First-principles data

Task: estimate the r2SCAN+rVV10 result for K3YI6 in R3.
Answer: magnetic moment 0.00 μB per atom

Task: estimate the HSE06 result for U₂HgO₇ in R3̄m.
Answer: calculated band gap 3.15 eV

Q: What does r2SCAN give for GaSe:Zn (N_Zn = 10^18 cm⁻³, T_growth = 900 °C, anion share = 1)?
A: The log10 of the holes per cm³ is 17.29, the log10 of the compensating charge per cm³ is 14.31, the log10 of the solubility per cm³ is 18.46 and the supersaturation is -0.176 eV.

Task: estimate the HSE06 result for Ta₄Li₁₃O₁₆F in I4/m.
Answer: calculated least direct gap 5.06 eV

Q: What does PET-MAD, by classical dynamics give for Ga₂NaF₇ in C2 (element: Na, temperature: 600, vacancies: 2) (remark: an upper limit)?
A: The log10 of Na's tracer diffusion coefficient (or its upper limit) at 600 K with 2% of its sites empty, in dynamics under a universal potential is -7.03 cm²/s and the log10 of Na's ionic conductivity (or its upper limit) at 600 K with 2% of its sites empty, in dynamics under a universal potential is -2.63 S/cm.

Q: What does r2SCAN+rVV10 give for the Ga₅Yb(110) surface in I4/mmm (remark: perhaps lowered by a distortion)?
A: The surface energy is 0.91 J/m².

Task: estimate the r2SCAN result for K2Sr2Ta3O10 in I4/mmm.
Answer: magnetic moment 0.00 μB per atom

Q: What does r2SCAN+rVV10 give for ScPd2Tl in Fm-3m?
A: The density is 10.90 g/cm³, the cohesive energy is 4.54 eV/atom and the states at Fermi level is 0.467 per eV per atom.

Task: estimate the r2SCAN result for ZnCuS₂ in I4̄2d.
Answer: magnetic moment 0.00 μB per atom

Q: What does r2SCAN give for Co₂AcAs₂ in I4/mmm?
A: The volume is 18.6 Å³ per atom.

Q: What does r2SCAN give for Sr2ZnO2Cl2 in I4/mmm?
A: The density is 4.51 g/cm³, the energy above competing phases is 11 meV/atom and the cohesive energy is 4.47 eV/atom.

Task: estimate the r2SCAN+rVV10 result for the Ge₂TeS₃(001) surface in C2 (alternative termination) (remark: perhaps lowered by a distortion).
Answer: surface energy 0.56 J/m²